Simulation summary

r²SCAN run on HfO₄V (space group C2/m) (remark: the magnetic order is undecided) finished: net magnetization = 0.2 Bohr magnetons per atom
r2SCAN+rVV10 run on NbTe₄ (space group P4/ncc) finished: net magnetization = 0.0 Bohr magnetons per atom
r²SCAN run on CeTi4C2O4 (space group P2/m) (remark: the magnetic order is undecided) finished: net magnetization = 0.1 Bohr magnetons per atom
r²SCAN run on CoNi₃Pd₂ (space group C2/m) finished: net magnetization = 0.8 Bohr magnetons per atom
r2SCAN+rVV10 run on HgP₃Si₁₂Zn₃ (space group P-31m) finished: net magnetization = 0.0 Bohr magnetons per atom
r2SCAN+rVV10 run on Mo₂O₈Te (space group P-1) finished: net magnetization = 0.0 Bohr magnetons per atom
r²SCAN run on HfS₅Y₂ (space group C2/c) finished: net magnetization = 0.0 Bohr magnetons per atom
r²SCAN run on MgTe (space group Pnnm) finished: net magnetization = 0.0 Bohr magnetons per atom
r²SCAN run on La4Mg6IrSn6 (space group Im-3m) finished: net magnetization = 0.0 Bohr magnetons per atom
r²SCAN run on Ba₇Nb₄O₂₄RbSc₄ (space group P-4m2) (remark: the magnetic order is undecided) finished: net magnetization = 0.0 Bohr magnetons per atom
r2SCAN+rVV10 run on Ca₃GeO₆ (space group Cmc2₁) finished: net magnetization = 0.0 Bohr magnetons per atom
r²SCAN run on C₇Nb₂Sc₆ (space group P4₃32) finished: net magnetization = 0.0 Bohr magnetons per atom
optB86b-vdW run on BaIn2Te2 (space group R-3m) finished: net magnetization = 0.0 Bohr magnetons per atom
r2SCAN+rVV10 run on Rb4KAu2Br3 (space group P4/mmm) finished: net magnetization = 0.0 Bohr magnetons per atom
r²SCAN run on Ag₂₄LaPd₁₁ (space group Cm) finished: net magnetization = 0.0 Bohr magnetons per atom
r²SCAN run on Pb2Hf5N4 (space group P-6m2) finished: net magnetization = 0.0 Bohr magnetons per atom
optB88-vdW run on SeSn₂Te (space group Pmc2₁) finished: net magnetization = 0.0 Bohr magnetons per atom
HSE06 run on AcBi₈O₄₈Sc₇Sr₁₆ (space group P-1) finished: net magnetization = 0.0 Bohr magnetons per atom
r2SCAN+rVV10 run on Ta3Se (space group P4/nmm) finished: net magnetization = 0.0 Bohr magnetons per atom
r2SCAN+rVV10 run on NaGe10MoTe8Se4 (space group P3m1) finished: net magnetization = 0.1 Bohr magnetons per atom
r²SCAN run on CoSi₂Y (space group Cmcm) finished: net magnetization = 0.0 Bohr magnetons per atom
r2SCAN+rVV10 run on Al₂Ba₂Se₅ (space group Pbca) finished: net magnetization = 0.0 Bohr magnetons per atom
r2SCANh run on Be₇Cd₃₁Ga₂S₄₀ (space group P1) finished: net magnetization = 0.0 Bohr magnetons per atom
r²SCAN run on Al₁₈F₂Mg₅Na₂O₃₂ (space group C2/m) finished: net magnetization = 0.0 Bohr magnetons per atom
r²SCAN run on CaMgS2 (space group I41/amd) finished: net magnetization = 0.0 Bohr magnetons per atom
HSE06 run on Bi₂O₉W₂ (space group Pbcn) finished: net magnetization = 0.0 Bohr magnetons per atom
r2SCAN+rVV10 run on HgIn₂P₄Sn (space group I-42m) finished: net magnetization = 0.0 Bohr magnetons per atom
HSEsol run on InMg₈Se₃Te₆ (space group P1) finished: net magnetization = 0.0 Bohr magnetons per atom
r²SCAN run on TiF2 (space group Pnma) finished: net magnetization = 0.0 Bohr magnetons per atom
r²SCAN run on Ba₇F₁₂I₂ (space group P-6) finished: net magnetization = 0.0 Bohr magnetons per atom
r2SCAN+rVV10 run on Ti4C3Sb2 (space group P63/mmc) finished: net magnetization = 0.0 Bohr magnetons per atom
r2SCAN+rVV10 run on BaLaNiPd (space group Pmmn) finished: net magnetization = 0.0 Bohr magnetons per atom